Simulation summary

SbSn<sub>3</sub>Te<sub>2</sub> (Immm, orthorhombic) by r²SCAN+rVV10 → number of 5s electrons per tin atom in filled states 1.8, occupied Sn 5s band centre relative to E<sub>F</sub> -6.46 eV, number of 5p electrons per tin atom in filled states 2.1, number of 5s electrons per antimony atom in filled states 1.6, occupied Sb 5s band centre relative to E<sub>F</sub> -9.24 eV, number of 5p electrons per antimony atom in filled states 3.4
FeRhSc<sub>2</sub> (P4/mmm, tetragonal) by r²SCAN → average Bader volume of Sc 10.8 Å³, average Bader volume of Fe 21.7 Å³, average Bader volume of Rh 23.6 Å³
Pt<sub>12</sub>Rh<sub>3</sub>Zn (P4/mmm, tetragonal) by r²SCAN → Pt–Pt nearest-neighbor distance 2.75 Å, NN Pt–Zn separation 2.75 Å, NN Rh–Pt separation 2.75 Å
ScCr2Al4 (I4/mmm) by r²SCAN → theoretical VBM–CBM gap 0.00 eV